Calculations on Ir diffusing by the vacancy mechanism in cubic CoSi₂ in Fm-3m (Co sublattice, paired with V_Co, rich limits at the elemental references or the onset of spontaneous vacancy formation, other compounds not considered) with optB86b-vdW on r2SCAN geometries (remark: the same calculation in r2SCAN missed its lab check; an upper bound; diffusion in real samples may be far faster) yield a Co-rich activation energy for diffusion via equilibrium vacancies of 4.38 eV and a Si-rich activation energy for diffusion via equilibrium vacancies of 3.04 eV. Calculations on Pt diffusing by the vacancy mechanism in hexagonal Ti₂AlC in P6₃/mmc (substitutional on the Al site, paired with V_Al) with optB86b-vdW on r2SCAN geometries (remark: the same calculation in r2SCAN missed its lab check; diffusion in real samples may be far faster) yield an activation energy of diffusion with equilibrium vacancies, referenced to bulk Al of 3.66 eV.